Ti2N [P4_2/mnm], Pt dopant on a Ti site / DFT (r2SCAN) / local magnetic moment on Pt: 0.0 Bohr magnetons / defect relaxation volume: 1.6 Å³ / shortest platinum-nitrogen distance: 2.12 Å / shortest platinum-titanium distance: 2.70 Å
AlRu [Pm-3m], Pt on Al's site at the top of the slip by [001] on (110) / DFT (r2SCAN) (remark: this method probably overstates the magnetism) / magnetic moment of Pt at the site nearest the fault plane: 0.01 Bohr magnetons / m_Pt away from the fault (bulk-like site): 0.00 Bohr magnetons